First-principles data

HfO2 [P21/c] (baddeleyite structure, axes a < b < c, β = 100°, in shear on (011) along [-100], other stresses relaxed) was studied in r2SCAN, where its true shear stress (at 17.5% shear strain) equals 16.5 GPa.